Computed values

aqueous [Pt(C2H3N3)(H2O)3]²⁺, square planar, singlet, ligand bound by 1 ring N, protonated at ring N; ligand, in any protonation state: 1,2,4-triazole; B3LYP-D4/C-PCM with no outer waters; r(Pt–N_ring) 1.985 Å; minimum Pt–O(H2O) bond distance 2.042 Å; length of the longest platinum–water bond 2.076 Å